Computed values

* cubic diamond (carbon), H-S pair (H_{i}–S_{C}), Cs geometry, charge q = -1: HSE06 at r2SCAN's lattice bond length H-S (at the defect) 1.280 Å